Computed values

HSE06 on r2SCAN geometries run on amorphous In-Zn oxide (In:Zn = 1:3), O atom (bonded to 2 In and 2 Zn; 3.26 Å from the defect) at an O vacancy (charge 0; the missing O was bonded to 2 In and 2 Zn; nearest metals In at 1.5 Å, In at 2.0 Å, Zn at 2.5 Å, Zn at 2.9 Å and Zn at 3.0 Å) (remark: such values missed their lab check; a learned potential made the glass; includes a lasting rearrangement of the glass) finished: ¹⁷O quadrupole coupling C_Q (eQV_zz/h) = 2.16 MHz
r2SCAN meta-GGA run on Mg/Mo co-doped rocksalt GaN with 6.25% Mg and 2.08% Mo on the cation sites, fully relaxed Ga44Mg3MoN48 supercell, one special quasi-random structure (remark: the same calculation in r2SCAN+rVV10 missed its lab check) finished: total energy relative to the wurtzite structure = 815.0 meV per formula unit
ωB97M-V//ωB97X-D3(BJ) run on gas-phase proton-transfer reaction Nb(NH2)F4 + NH3 → Nb(NH2)2F3 + HF (remark: this method missed its lab check on transition metals' reaction enthalpies) finished: enthalpy of reaction at 298 K = 74.2 kJ mol⁻¹, reaction Gibbs energy ΔrG at 100 °C and 1 bar = 75.7 kJ mol⁻¹, reaction Gibbs energy ΔrG at 200 °C and 1 bar = 75.7 kJ mol⁻¹, reaction Gibbs energy ΔrG at 300 °C and 1 bar = 75.4 kJ mol⁻¹, reaction Gibbs energy ΔrG at 400 °C and 1 bar = 74.8 kJ mol⁻¹
LAK on r2SCAN geometries run on a-Ga2O3, metal with a share of the trapped electrons at an O vacancy holding one H (charge -1; with two electrons trapped on metals) (remark: such values missed their lab check; a learned potential made the glass; some sites aren't minima in HSE06; some sites include a lasting rearrangement of the glass) finished: magnitude of the ⁷¹Ga quadrupole coupling constant C_Q, averaged over 52 sites where the metal is Ga = 26.7 MHz, minimum absolute ⁷¹Ga quadrupolar coupling constant C_Q among 52 sites where that atom is Ga = 11.8 MHz, largest magnitude of the ⁷¹Ga quadrupole coupling constant C_Q over 52 sites where the metal is Ga = 41.2 MHz, 1σ dispersion of the absolute quadrupole coupling constant C_Q of gallium-71 over 52 sites occupied by gallium = 6.4 MHz, average magnitude of ⁷¹Ga C_Q in GaO_2H_1 environments (3 sites) = 25.6 MHz, mean absolute value of the quadrupole coupling C_Q of ⁷¹Ga at the 37 sites bonded to 3 O atoms = 27.0 MHz
PBE0-D3(BJ)/SMD//B3LYP-D4 run on aqueous reaction between the OH⁻ anion and Si(OH)3-F that breaks the Si–F bond, microsolvated by 2 extra waters, 1 mol/L etchant, associative route (remark: this method missed its lab check) finished: ΔG of the reactant complex vs. separated reactants (25 °C) = -35.7 kJ mol⁻¹, ΔG_TS1 referenced to the separate reactants (Si–O bond making and H transfer, T = 25 °C) = 15.9 kJ mol⁻¹, ΔG(INT) vs. separated reactants (adduct, 25 °C) = -27.0 kJ mol⁻¹, ΔG_TS2 relative to the free reactants (Si-F breaking, T = 25 °C) = -20.1 kJ mol⁻¹, ΔG(separated reactants → product complex) at 25 °C = -51.3 kJ mol⁻¹
r2SCAN+rVV10 run on hydroxylated α-cristobalite SiO2(101) (single silanols, 4.9 OH/nm²), band of the umbrella of CH3 bonded to N (mixed with the antisymmetric deformation of CH3 bonded to N; 7 modes per cell) at the reacting site after the step Mg-O-H* + Hf(NMe2)4 → Mg-O-Hf(NMe2)3* + HNMe2 (earlier: MgCp2 binds at O-H and loses Cp as CpH, then H2O replaces the grafted group's Cp with OH, releasing CpH), 1.6 nm² surface cell (remark: not checked against measurements; the product may have lower forms) finished: infrared intensity I⊥ (per cell, field perpendicular to the surface plane) = 3.5 km/mol
DD-r2SCAN + one-dimensional multiphonon theory with HSE06 coupling run on ordered Hf0.5Zr0.5O2 in Pc, no. 7, point defect Si_Hf, net spin moment: 0 μB for charge 0, 1 μB for charge -1, metastable defect configuration for charge 0 (remark: from an extrapolated curve; such values missed their lab check badly, and real capture can be far faster) finished: electron capture cross section by direct multiphonon emission at room temperature for the defect in charge state 0 = 3.5e-17 cm²
HSE06 hybrid DFT run on rock-salt magnesium oxide, point defect Li_Mg, charge +1, spin 1, about Cs symmetry, nucleus: Mg with 6 O at 2.01 to 2.23 Å, 2.23 Å from the atom with the most spin, mean of 2 alike (remark: HSE06, which gave the structure, may spread the hole too far; the isotropic part lacks core polarization) finished: smallest-magnitude principal value of the ²⁵Mg hyperfine tensor = 2.43 MHz, magnesium-25 hyperfine interaction along the principal axis of second-strongest coupling = 3.32 MHz, ²⁵Mg HFC principal component Aii (largest in magnitude) = 3.33 MHz
harmonic transition-state theory on r2SCAN+rVV10//rev-vdW-DF2 run on reaction Ti(CH3)Cl3* → Ti(CH2)Cl3* + H* on Al-terminated γ-TiAl(110) precovered with 8.8 H per nm², supercell area of 1.37 nm² (remark: the same calculation in rev-vdW-DF2 missed its lab check on clean surfaces' barriers; the energy of spin polarization is rev-vdW-DF2's; the slab's lower magnetic state isn't used; may be too fast, as any rise to the separated fragments isn't counted) finished: lg(k_fwd/s⁻¹) at 200 °C = 0.2, lg(k_fwd/s⁻¹) at 300 °C = 2.5, lg(k_fwd/s⁻¹) at 400 °C = 4.1
B3LYP-D4/C-PCM run on third transition state in the aqueous cleavage of the Sn-O bond of Sn(OH)3-OZn(OH)(H2O)2 (a cluster model of an oxide of In, Ga, Zn or Sn, such as IGZO or ITO) by oxalic acid, 3 further explicit waters, etchant at 1 mol/L, a path on which the metal first binds the new group; at this point: Sn-O forms, Sn-O breaks and H transfer finished: Sn(central)–O(leaving) bond length = 2.755 Å, magnitude of the imaginary wavenumber = 123 cm-1, bond-forming Sn–O distance = 2.240 Å, ∠(incoming group···central atom–leaving group) = 57 deg
RPBE run on Si3≡Si• dangling bond near the SiO2/Si(001) interface, model 3, 0.8 Å into the Si from interface 2, total charge 0, reaction: Si• + HCl → Si-Cl + H (remark: one path at one site in one model; may include a change elsewhere in the stack; not checked against measurements) finished: total-energy change from separated reactants to separated products = 1.78 eV
r2SCAN+rVV10 run on amorphous HfOF2, reaction Hf(PMe3)2* + 4 F* → Hf vacancy + HfF4(PMe3)2(g) at a top Hf atom (originally bonded to 6 F), 1.39 nm² cell (remark: not checked against measurements; a state may be metastable; one site of one small amorphous model) finished: energy change on desorption of the etch product = 3.69 eV
r2SCAN meta-GGA run on wurtzite GaN in P63mc, Li on Ga's site next to Zn on Ga's site, net spin 1 μB at charge 0 and 2 μB at charge -1, in a metastable form at charge -1 (remark: the spin is unsure; this method missed its lab check) finished: trap level Et − Ev (0/-1) = 2.20 eV, trap depth Ec − Et (0/-1) = 0.16 eV
HSE06 on r2SCAN geometries run on a-In–Ga–Zn–O with cation ratio In:Ga:Zn = 1:3:6, Zn atom (bonded to 4 O; 3.38 Å from the defect) at interstitial H (charge -1; as H on metal; nearest metals Zn at 1.6 Å, Zn at 1.8 Å, Ga at 2.5 Å, Zn at 3.1 Å and Zn at 3.3 Å) (remark: such values missed their lab check; a learned potential made the glass; usually not the lowest form at this charge) finished: electric quadrupole interaction constant C_Q(⁶⁷Zn) = 19.6 MHz
optB88-vdW//rev-vdW-DF2 run on reaction Ru(acac)2(CO)2* → Ru(CH3C(O)CC(CH3)O)(acac)(CO)2* + H* on Al-terminated RuAl(100) precovered with 14.9 Al per nm², 1.61 nm² cell, acac: acetylacetonate (remark: the same calculation in rev-vdW-DF2 missed its lab check on clean surfaces' barriers; the layer is metastable) finished: transition-state energy referenced to the vapour-phase reactant = -0.12 eV
HISS run on V_O + S near the interface of a-HfO2 on a-SiO2, distance from interface 1 into the amorphous HfO2: 1.2 Å (remark: one site in one model; a metastable level in HSE06; includes a wider rearrangement of the stack; the same calculation in HSE06 missed its lab check) finished: Et − Ev (+3/+2), a-HfO2 = 1.66 eV
RPBE on rescaled r2SCAN geometries run on an extra F atom in amorphous Ru70Ta30, mean over cells, most stable site half filled in equilibrium with ideal F2 gas (remark: not checked against measurements; the glass itself settled at a site, which makes this unsure; a most stable site has a host atom moved to another place, and a lower one may have been missed; a learned potential made the glass) finished: log₁₀[p_gas(25 °C)/bar] = -36.1, log₁₀[p_gas(100 °C)/bar] = -27.2, log₁₀[p_gas(400 °C)/bar] = -11.4
HISS run on regular Si–Si bond near the Si(001)/Si4O5N2 interface, 1.0 Å into the Si from interface 1, total charge 0, reaction: Si-Si + H2S → Si-SH + H-Si (remark: one path at one site in one model; not checked against measurements) finished: barrier for the forward reaction = 1.91 eV, back-reaction barrier, Eb,rev = 1.21 eV, reaction energy = 0.70 eV
DD-PBE0 on HSE06 geometries run on monoclinic zirconium dioxide in P21/c, no. 14, Sc_Zr-V_O complex, charge 0, spin 1/2, on the O site with 3 Zr at a mean 2.09 Å, about C1 symmetry, nucleus: Zr with 6 O at 2.04 to 2.26 Å, 3.45 Å from the atom with the most spin (remark: not checked against measurements) finished: e²qQ/h (⁹¹Zr) = -43.4 MHz
HSE06 hybrid DFT run on near-interface Ga vacancy in a pseudomorphic Al0.25Ga0.75N/GaN(0001) heterostructure, 1.0 Å into the Al0.25Ga0.75N from interface 2, the N face, (000-1), of GaN against Al0.25Ga0.75N, at a site bonded to 4 N, Fermi level at the VBM of GaN, against α-Ga (remark: one site in one model; a broken-symmetry spin state; a hybrid's energy for a metal is a doubtful reference; not checked against measurements) finished: formation energy of the defect with charge q = +1 = 7.20 eV
DD-PBE0 on HSE06 geometries run on C in Fd-3m, B on C's site next to interstitial C, charge 0, spin 1/2, about Cs symmetry, nucleus: B with 5 C at 1.54 to 1.89 Å, part of the defect, 1.54 Å from the atom with the most spin finished: ¹¹B isotropic HFCC = -15.4 MHz, A_dip(¹¹B) (A∥ = A_iso + 2A_dip) = 2.08 MHz, ¹¹B nuclear quadrupole coupling eQV_zz/h = 1.77 MHz, net spin within the atom's Voronoi cell = 0.009 electrons
DD-PBE0 on HSE06 geometries run on bixbyite In2O3 in Ia-3, Hg on In's site, charge 0, spin 1/2, on the In site with 6 O at a mean 2.19 Å, about C2 symmetry, nucleus: In with 6 O at 2.12 to 2.23 Å, 2.23 Å from the atom with the most spin, mean of 2 alike finished: quadrupolar coupling constant CQ of ¹¹⁵In = 119 MHz, net spin within the atom's Voronoi cell = -0.003 electrons
r2SCAN+rVV10 with HSE06 band edges run on ordered Mg0.5Zn0.5Se in P-4m2, no. 115, vanadium substitutional on zinc, atomically ordered alloy (remark: this method missed its lab check) finished: most positive stable charge state = 1 e, lower limit of the stable charge states = 0.00 e
harmonic transition-state theory on rev-vdW-DF2 run on loss of H from Ru(acac)* to give Ru(CH3C(O)CHC(CH2)O)* and H* on Ru(10-11), acac: acetylacetonate (remark: this method missed its lab check on barriers) finished: log10(k_rev/s⁻¹) at 300 °C, per site at unit coverages = 6.8